First-principles data

- a-InGaZnO4, O atom (of a hydroxyl; neighbours In at 2.10 Å (which has 5 O), Ga at 2.22 Å (5 O), In at 2.28 Å (7 O); H at 1.011 Å; 1.01 Å from the defect) at interstitial H (charge -1; as a hydroxyl; nearest metals In at 2.4 Å, Zn at 2.5 Å, Ga at 2.6 Å, Zn at 2.9 Å and In at 3.0 Å): HSE06 on r²SCAN geometries (remark: such values missed their lab check; a learned potential made the glass; the structure isn't a minimum in HSE06; it may ionize in a larger cell; metals trap two of the electrons, and in HSE06 such forms are almost never as stable as charge +1; the sign means little, as η is near 1) quadrupole coupling C_Q of ¹⁷O 5.72 MHz, field-gradient asymmetry η 0.74